First-principles data

According to r²SCAN, S substituting for P (7-fold site) in Na6WP4 (P63mc) (1 in 16) has a total spin magnetic moment of the cell of 1 Bohr magnetons and a maximum atom-resolved spin moment of 0.467 Bohr magnetons.
According to SOGGA11, substitutional niobium on the germanium site (Nb_Ge) in spinel nickel germanate (substituted fraction x = 1/4) has a total spin magnetic moment of the cell of 15 Bohr magnetons and a maximum atom-resolved spin moment of 1.541 Bohr magnetons.
At the r²SCAN+D3(BJ)-ATM level, C substituting for S (site 4 of 5) in ZnS (Cm) (1 in 20) (remark: doubtful: the moment doesn't fit the electron count, so bands are partly filled on this k-mesh) shows a total spin magnetic moment of the cell of 1.778 Bohr magnetons and a maximum atom-resolved spin moment of 0.760 Bohr magnetons.
According to TASK, a neutral missing oxygen atom (v_O) (3-fold site) in BiFeAl2O6 (R3) (40-atom supercell) (remark: not the ground state; doubtful: a label or description may not fit the structure that was computed) has a total spin magnetic moment of the cell of 18 Bohr magnetons and a maximum atom-resolved spin moment of 4.103 Bohr magnetons.
At the r²SCAN+rVV10 level, a neutral missing selenium atom (v_Se) (next to 2 Cr, 1 Ga and 1 Zn) in Zn2Cr3GaSe8 (R-3m) (28-atom supercell) (remark: not the ground state; doubtful: the moment doesn't fit the electron count, so bands are partly filled on this k-mesh) shows a total spin magnetic moment of the cell of 19.8 Bohr magnetons and a maximum atom-resolved spin moment of 3.437 Bohr magnetons.
At the r²SCAN level, Sr substituting for K in K2LiGaF6 (Fm-3m) (1 in 6) shows a total spin magnetic moment of the cell of 1 Bohr magnetons and a maximum atom-resolved spin moment of 0.323 Bohr magnetons.
At the r²SCAN+D3(BJ)-ATM level, substitutional gold on the vanadium site (Au_V) (10-fold site) in SrV3O7 (Pmmn) (16.7% Au-doped) shows a total spin magnetic moment of the cell of 4 Bohr magnetons and a maximum atom-resolved spin moment of 0.764 Bohr magnetons.
According to GGA-PBEsol, neutral interstitial gallium (Ga_i) in ordered In0.25Ga0.125Al0.625N (Cm) (32-atom supercell) (remark: doubtful) has a total spin magnetic moment of the cell of 0.326 Bohr magnetons and a maximum atom-resolved spin moment of 0.023 Bohr magnetons.
At the r²SCAN+D3(BJ) level, substitutional molybdenum on the gallium site (Mo_Ga) in chalcopyrite silver gallium sulfide (substituted fraction x = 1/10) shows a total spin magnetic moment of the cell of 1 Bohr magnetons and a maximum atom-resolved spin moment of 0.628 Bohr magnetons.
At the LDA level, As substituting for Se in AgAlSnSe4 (I-4) (1 in 20) shows a total spin magnetic moment of the cell of 1 Bohr magnetons and a maximum atom-resolved spin moment of 0.686 Bohr magnetons.
At the r²SCAN level, Ta substituting for Ga in zinc-blende GaSb (F-43m) (12.5% Ta) shows a total spin magnetic moment of the cell of 1.969 Bohr magnetons and a maximum atom-resolved spin moment of 1.218 Bohr magnetons.
According to GGA-PBEsol, Re substituting for Ta in Ta2O5 (Cmmm) (1 in 8) (remark: doubtful: the moment doesn't fit the electron count, so bands are partly filled on this k-mesh) has a total spin magnetic moment of the cell of 1.33 Bohr magnetons and a maximum atom-resolved spin moment of 0.599 Bohr magnetons.
At the r²SCAN+rVV10 level, substitutional antimony on the nickel site (Sb_Ni) in rutile nickel fluoride (substituted fraction x = 1/8) (remark: doubtful: the moment doesn't fit the electron count, so bands are partly filled on this k-mesh) shows a total spin magnetic moment of the cell of 2.084 Bohr magnetons and a maximum atom-resolved spin moment of 1.709 Bohr magnetons.
At the r²SCAN level, neutral interstitial chlorine (Cl_i) in Cs2SnCl4Br2 (I4/mmm) (36-atom supercell) shows a total spin magnetic moment of the cell of 1 Bohr magnetons and a maximum atom-resolved spin moment of 0.518 Bohr magnetons.
According to r²SCAN+D3(BJ), substitutional arsenic on the sulfur site (As_S) in CsAcS2 (R-3m) (substituted fraction x = 1/14) has a total spin magnetic moment of the cell of 1 Bohr magnetons and a maximum atom-resolved spin moment of 0.626 Bohr magnetons.
At the r²SCAN+D3(BJ) level, substitutional bromine on the selenium site (Br_Se) (site 3 of 4) in ordered W0.75Mo0.25S0.5SeTe0.5 (P3m1) (substituted fraction x = 1/12) (remark: doubtful) shows a total spin magnetic moment of the cell of 0.199 Bohr magnetons and a maximum atom-resolved spin moment of 0.032 Bohr magnetons.
At the r²SCAN+rVV10 level, Ge substituting for Co in Mn2CoAl (F-43m) (1 in 8) (remark: doubtful: the run may have ended in a false, metastable or unconverged electronic or spin state) shows a total spin magnetic moment of the cell of 68.95 Bohr magnetons and a maximum atom-resolved spin moment of 3.868 Bohr magnetons.
According to GGA-PBEsol, Cu substituting for Ge in beta-Ge3N4 (P63/m) (1 in 18) has a total spin magnetic moment of the cell of 3 Bohr magnetons and a maximum atom-resolved spin moment of 0.784 Bohr magnetons.
According to mTASK, substitutional tin on the phosphorus site (Sn_P) in MgMn2P2O8F2 (P-1) (substituted fraction x = 1/4) has a total spin magnetic moment of the cell of 0.998 Bohr magnetons and a maximum atom-resolved spin moment of 3.962 Bohr magnetons.
According to r²SCAN+rVV10, substitutional aluminum on the molybdenum site (Al_Mo) (site 4 of 4) in ordered MoSe0.75Te1.25 (Pm) (25% Al-doped) (remark: doubtful: the moment doesn't fit the electron count, so bands are partly filled on this k-mesh) has a total spin magnetic moment of the cell of 1.419 Bohr magnetons and a maximum atom-resolved spin moment of 1.102 Bohr magnetons.
At the LDA level, neutral fluorine in an interstitial position (F_i) in ordered Mg0.375Zn0.625S0.625Se0.375 (P3m1) (48-atom supercell) (remark: doubtful) shows a total spin magnetic moment of the cell of 0.001 Bohr magnetons and a maximum atom-resolved spin moment of 0.000 Bohr magnetons.
According to GGA-PBEsol, substitutional bismuth on the lead site (Bi_Pb) in BaCaPb (Pnma) (substituted fraction x = 1/8) (remark: doubtful) has a total spin magnetic moment of the cell of 0.220 Bohr magnetons and a maximum atom-resolved spin moment of 0.003 Bohr magnetons.
According to GGA-PBEsol, neutral antisite strontium on the potassium sublattice (Sr_K) (site 1 of 2) in K2SrSnCl6 (R3) (30-atom supercell) has a total spin magnetic moment of the cell of 1 Bohr magnetons and a maximum atom-resolved spin moment of 0.359 Bohr magnetons.
At the r²SCAN level, substitutional nickel on the scandium site (Ni_Sc) (site 2 of 2) in scandium(III) sulfide (Fddd) (substituted fraction x = 1/16) shows a total spin magnetic moment of the cell of 1 Bohr magnetons and a maximum atom-resolved spin moment of 0.939 Bohr magnetons.